Simulation summary

| crystal | system | functional | remark | result |
|---|---|---|---|---|
| amorphous InGaZnO4 | O atom (neighbours Ga at 1.93 Å (which has 4 O), Zn at 1.94 Å (4 O), Ga at 2.16 Å (4 O), In at 2.17 Å (5 O); 2.1 Å from the defect) at an O vacancy (charge +1; the missing O was bonded to 1 Ga and 2 Zn; nearest metals Zn at 1.8 Å, Ga at 1.8 Å, Zn at 2.3 Å, Zn at 2.6 Å and Zn at 3.2 Å) | r2SCAN | a learned potential made the glass; it may ionize in a larger cell; this form is never the stable one in HSE06 | Ns↑ − Ns↓ in the atom's PAW sphere 0.007 electrons; np↑ − np↓ within the atomic PAW sphere 0.045 electrons |
| a-In-Zn-O (cation ratio In:Zn = 1:3) | Zn atom (neighbours O at 1.91, 1.98, 1.99 and 2.05 Å; H at 2.24 Å; nearest metal Zn at 2.70 Å; 2.24 Å from the defect) at interstitial H (charge 0; as H on metal; nearest metals Zn at 1.7 Å, Zn at 2.0 Å, Zn at 2.2 Å, Zn at 2.7 Å and Zn at 2.8 Å) | LAK on r2SCAN geometries | a learned potential made the glass; the structure isn't a minimum in HSE06; this form is never the stable one in HSE06 | Ns↑ − Ns↓ in the atom's PAW sphere -0.004 electrons; np↑ − np↓ within the atomic PAW sphere -0.004 electrons; d component of the site-projected spin magnetisation (PAW sphere) 0.005 electrons |
| amorphous InGaZnO_x (In/Ga/Zn molar ratio 1/1/2) | In atom (neighbours O at 2.06, 2.15, 2.19, 2.23, 2.25 and 2.34 Å; nearest metal Zn at 3.01 Å; 4.73 Å from the defect) at an O vacancy (charge +1; the missing O was bonded to 2 In and 2 Zn; nearest metals In at 2.0 Å, Zn at 2.0 Å, In at 2.5 Å, Zn at 2.6 Å and Zn at 3.5 Å) | r2SCAN | a learned potential made the glass; this form is never the stable one in HSE06 | Ns↑ − Ns↓ in the atom's PAW sphere 0.002 electrons; np↑ − np↓ within the atomic PAW sphere 0.000 electrons; d component of the site-projected spin magnetisation (PAW sphere) 0.000 electrons |
| a-In-Zn-O (cation ratio In:Zn = 1:2) | In atom (neighbours O at 2.14, 2.16, 2.17, 2.18, 2.22 and 2.28 Å; nearest metal Zn at 3.12 Å; 5.46 Å from the defect) at an O vacancy holding one H (charge 0; as H on metal; the missing O was bonded to 1 In and 3 Zn; nearest metals Zn at 2.0 Å, Zn at 2.2 Å, Zn at 2.3 Å, In at 2.4 Å and Zn at 2.7 Å) | r2SCAN | a learned potential made the glass; it may ionize in a larger cell; this form is never the stable one in HSE06 | Ns↑ − Ns↓ in the atom's PAW sphere 0.001 electrons; np↑ − np↓ within the atomic PAW sphere 0.000 electrons; d component of the site-projected spin magnetisation (PAW sphere) 0.000 electrons |
| amorphous InGaZnO_x (In/Ga/Zn molar ratio 1/3/6) | Ga atom (neighbours O at 1.83, 1.83, 1.86 and 1.89 Å; nearest metal Zn at 2.74 Å; 4.77 Å from the defect) at an O vacancy (charge +1; the missing O was bonded to 2 Ga and 1 Zn; nearest metals Ga at 1.7 Å, Zn at 2.6 Å, Zn at 3.1 Å, Ga at 3.2 Å and Zn at 3.5 Å) | LAK on r2SCAN geometries | a learned potential made the glass; this form is never the stable one in HSE06 | Ns↑ − Ns↓ in the atom's PAW sphere 0.004 electrons; np↑ − np↓ within the atomic PAW sphere 0.003 electrons; d component of the site-projected spin magnetisation (PAW sphere) 0.001 electrons |
| a-Ga-Zn-O (cation ratio Ga:Zn = 1:2) | H atom (neighbours Zn at 1.78 Å (which has 4 O), Zn at 1.81 Å (3 O), Zn at 1.98 Å (4 O); nearest O at 2.46 and 2.54 Å) at interstitial H (charge 0; as H on metal; nearest metals Zn at 1.8 Å, Zn at 1.8 Å, Zn at 2.0 Å, Zn at 2.6 Å and Ga at 2.8 Å) | HSE06 on r2SCAN geometries | a learned potential made the glass; the structure isn't a minimum in HSE06; this form is never the stable one in HSE06 | Ns↑ − Ns↓ in the atom's PAW sphere 0.185 electrons |
| a-Ga-Zn-O (cation ratio Ga:Zn = 5:1) | O atom (neighbours Ga at 1.81 Å (which has 3 O), Ga at 2.01 Å (5 O), Ga at 2.11 Å (5 O); 3.0 Å from the defect) at an O vacancy holding one H (charge 0; as H on metal; the missing O was bonded to 3 Ga; nearest metals Ga at 1.3 Å, Ga at 1.7 Å, Ga at 2.8 Å, Ga at 3.3 Å and Ga at 3.5 Å) | HSE06 on r2SCAN geometries | a learned potential made the glass; this form is never the stable one in HSE06 | Ns↑ − Ns↓ in the atom's PAW sphere 0.004 electrons; np↑ − np↓ within the atomic PAW sphere 0.047 electrons |
| amorphous InGaZnO_x (In/Ga/Zn molar ratio 3/1/1) | In atom (neighbours O at 2.05, 2.14, 2.19 and 2.30 Å; nearest metal Zn at 3.01 Å; 2.12 Å from the defect) with the most spin in its sphere at an O vacancy (charge +1; the missing O was bonded to 4 In; nearest metals In at 2.1 Å, In at 2.2 Å, In at 2.5 Å, In at 2.6 Å and In at 3.6 Å) | HSE06 on r2SCAN geometries | a learned potential made the glass; the structure isn't a minimum in HSE06; this form is never the stable one in HSE06 | Ns↑ − Ns↓ in the atom's PAW sphere 0.079 electrons; np↑ − np↓ within the atomic PAW sphere 0.066 electrons; d component of the site-projected spin magnetisation (PAW sphere) 0.011 electrons |
| amorphous In-Ga-Zn oxide (In:Ga:Zn = 1:1:4) | O atom (neighbours Ga at 1.94 Å (which has 3 O), Zn at 1.98 Å (4 O), Ga at 2.08 Å (5 O), In at 2.22 Å (5 O); 2.76 Å from the defect) at an O vacancy (charge +1; the missing O was bonded to 1 Ga and 3 Zn; nearest metals Ga at 1.7 Å, Zn at 1.7 Å, Zn at 2.2 Å, Zn at 2.6 Å and Zn at 2.9 Å) | r2SCAN | a learned potential made the glass; this form is never the stable one in HSE06 | Ns↑ − Ns↓ in the atom's PAW sphere 0.003 electrons; np↑ − np↓ within the atomic PAW sphere 0.045 electrons |
| amorphous In-Ga-Zn oxide (In:Ga:Zn = 1:4:1) | In atom (neighbours O at 2.06, 2.14, 2.24, 2.24 and 2.63 Å; nearest metal Ga at 3.01 Å; 1.98 Å from the defect) with the most spin in its sphere at an O vacancy (charge +1; the missing O was bonded to 1 In, 1 Ga and 1 Zn; nearest metals Ga at 1.7 Å, In at 2.0 Å, Zn at 2.5 Å, Ga at 3.2 Å and Ga at 3.5 Å) | r2SCAN | a learned potential made the glass; this form is never the stable one in HSE06 | Ns↑ − Ns↓ in the atom's PAW sphere 0.063 electrons; np↑ − np↓ within the atomic PAW sphere 0.063 electrons; d component of the site-projected spin magnetisation (PAW sphere) 0.012 electrons |
| a-Ga-Zn-O (cation ratio Ga:Zn = 1:1) | Zn atom (neighbours O at 1.92, 1.93, 1.97 and 2.02 Å; nearest metal Ga at 2.93 Å; 4.9 Å from the defect) at an O vacancy holding one H (charge 0; as H on metal; the missing O was bonded to 2 Ga and 1 Zn; nearest metals Ga at 1.9 Å, Ga at 1.9 Å, Zn at 2.0 Å, Ga at 3.6 Å and Ga at 3.6 Å) | LAK on r2SCAN geometries | a learned potential made the glass; it may ionize in a larger cell; this form is never the stable one in HSE06 | Ns↑ − Ns↓ in the atom's PAW sphere 0.003 electrons; np↑ − np↓ within the atomic PAW sphere 0.003 electrons; d component of the site-projected spin magnetisation (PAW sphere) 0.002 electrons |
| amorphous InGaZnO_x (In/Ga/Zn molar ratio 5/1/6) | In atom (neighbours O at 2.10, 2.12, 2.20, 2.35, 2.37 and 2.39 Å; nearest metal Zn at 3.06 Å; 5.04 Å from the defect) at interstitial H (charge 0; as H on metal; nearest metals Zn at 1.7 Å, Zn at 1.8 Å, Ga at 2.9 Å, In at 3.0 Å and Zn at 3.1 Å) | r2SCAN | a learned potential made the glass; the structure isn't a minimum in HSE06; this form is never the stable one in HSE06 | Ns↑ − Ns↓ in the atom's PAW sphere -0.002 electrons; np↑ − np↓ within the atomic PAW sphere -0.001 electrons; d component of the site-projected spin magnetisation (PAW sphere) 0.001 electrons |
| amorphous InGaZnO_x (In/Ga/Zn molar ratio 2/1/1) | In atom (neighbours O at 2.09, 2.13, 2.15, 2.60 and 2.61 Å; nearest metal Zn at 3.04 Å; 2.01 Å from the defect) with the most spin in its sphere at an O vacancy (charge +1; the missing O was bonded to 2 In and 2 Zn; nearest metals Zn at 1.8 Å, Zn at 1.9 Å, In at 2.0 Å, In at 2.4 Å and Ga at 3.7 Å) | LAK on r2SCAN geometries | a learned potential made the glass; it may ionize in a larger cell; this form is never the stable one in HSE06 | Ns↑ − Ns↓ in the atom's PAW sphere 0.065 electrons; np↑ − np↓ within the atomic PAW sphere 0.038 electrons; d component of the site-projected spin magnetisation (PAW sphere) 0.003 electrons |
| amorphous InGaZnO_x (In/Ga/Zn molar ratio 5/1/3) | In atom (neighbours O at 2.09, 2.10, 2.15, 2.15 and 2.27 Å; nearest metal Zn at 3.09 Å; 5.23 Å from the defect) at an O vacancy (charge +1; the missing O was bonded to 3 In and 1 Zn; nearest metals Zn at 1.8 Å, In at 2.2 Å, In at 2.3 Å, In at 2.5 Å and In at 3.6 Å) | HSE06 on r2SCAN geometries | a learned potential made the glass; it may ionize in a larger cell; this form is never the stable one in HSE06 | Ns↑ − Ns↓ in the atom's PAW sphere 0.003 electrons; np↑ − np↓ within the atomic PAW sphere 0.001 electrons; d component of the site-projected spin magnetisation (PAW sphere) 0.000 electrons |
| amorphous Ga2O3 (a-Ga2O3) | Ga atom (neighbours O at 1.89, 1.91, 2.05 and 2.13 Å; nearest metal Ga at 3.10 Å; 1.77 Å from the defect) with the most spin in its sphere at an O vacancy (charge +1; the missing O was bonded to 3 Ga; nearest metals Ga at 1.8 Å, Ga at 1.9 Å, Ga at 2.6 Å, Ga at 3.1 Å and Ga at 3.5 Å) | r2SCAN | a learned potential made the glass; this form is never the stable one in HSE06 | Ns↑ − Ns↓ in the atom's PAW sphere 0.133 electrons; np↑ − np↓ within the atomic PAW sphere 0.090 electrons; d component of the site-projected spin magnetisation (PAW sphere) 0.004 electrons |
| amorphous InGaZnO_x (In/Ga/Zn molar ratio 2/1/3) | In atom (neighbours O at 2.11, 2.13, 2.18, 2.22, 2.27 and 2.36 Å; nearest metal In at 3.07 Å; 4.39 Å from the defect) at an O vacancy holding one H (charge 0; as H on metal; the missing O was bonded to 2 In, 1 Ga and 1 Zn; nearest metals In at 1.7 Å, In at 1.8 Å, Ga at 2.5 Å, Zn at 2.6 Å and Zn at 3.2 Å) | HSE06 on r2SCAN geometries | a learned potential made the glass; this form is never the stable one in HSE06 | Ns↑ − Ns↓ in the atom's PAW sphere -0.001 electrons; np↑ − np↓ within the atomic PAW sphere -0.001 electrons; d component of the site-projected spin magnetisation (PAW sphere) 0.000 electrons |